Crystal	Case	Method	Remark	Result
silicon–fluorine bond cleavage in SiF3-F by NH3 under aqueous conditions	3 extra explicit H2O, [etchant] = 1 M, associative alternative to the lowest pathway found	ωB97M-V/SMD//B3LYP-D4	this method missed its lab check; rough, as a constrained structure stands in for a saddle	Gibbs free energy barrier at 25 °C (largest rise from the reactants or any preceding minimum) 75.8 kJ mol⁻¹
the gas-phase dissociative ionization e⁻ + RuO2F → RuOF⁺ + O + 2 e⁻	-	B2GP-PLYP-D3(BJ)//ωB97X-D3(BJ)	not checked against measurements	thermochemical onset at 0 K 14.01 eV
the gas-phase dissociation Cu(acac)2 → Cu(acac) + acac	acac: acetylacetonato	ωB97M-V//ωB97X-D3(BJ)	not checked against measurements	0 K bond dissociation energy 3.02 eV
alpha-trisilicon tetranitride	boron in an interstitial position	DD-RSH-CAM	a lower state may be missing; this method missed its lab check	E(2+/3+) - E_VBM 2.31 eV; E_CBM - E(2+/3+) 4.94 eV; E(3−/−) - E_VBM 4.83 eV; E_CBM - E(3−/−) 2.42 eV
gaseous GaCl3(NHMe2)	name: trichloro(dimethylamine)gallium	binary-encounter-Bethe (BEB) theory on Hartree-Fock orbitals with an ωB97M-V threshold	not checked against measurements	total electron impact ionisation cross-section at 12 eV 0.136 Å²; total electron impact ionisation cross-section at 15 eV 2.09 Å²; total electron impact ionisation cross-section at 20 eV 6.30 Å²; total electron impact ionisation cross-section at 30 eV 12.5 Å²; total electron impact ionisation cross-section at 50 eV 17.7 Å²; total electron impact ionisation cross-section at 70 eV 18.9 Å²
cubic aluminum monophosphide	antimony-for-aluminum substitution, charge q = 0, n_def = 1×10²⁰ cm⁻³	PBEsol (partly with r2SCAN force constants) + T-matrix and Boltzmann transport	the same calculation in r2SCAN missed its lab check; from a small supercell, whose images affect the defect strongly; the force constants are rough	κ_lat at room temperature with the defects modeled as pure mass disorder 39.1 W/m·K; lattice thermal conductivity κL at room temperature including only the force-constant perturbation of the defect 32.4 W/m·K
fragmentation of gaseous CoOF2⁺ to CoF2⁺ and a neutral O atom	-	ωB97M-V//ωB97X-D3(BJ)	not checked against measurements; unsure, as CCSD(T) disagrees; spin-contaminated; lacks the spin-orbit correction	dissociation energy D_0 0.93 eV
vacant O site near the boundary between non-crystalline Al2O3 and non-crystalline InGaZn4O7	0.4 Å into the a-Al2O3 from interface 2	TASK	one site in one model; a nearby site is lower; a lower state of another sort isn't counted; includes a wider rearrangement of the stack; an unsure charge correction; a lower structure may be missing; the same calculation in HSE06 missed its lab check	thermodynamic transition level ε(+2/0) relative to the valence band maximum of amorphous InGaZn4O7 1.89 eV